First-principles data

crystal, symmetry, theory, average distance from Ag to its 4 nearest neighbors [Å]
AgGeSeS2, C2/m, rVV10, 2.592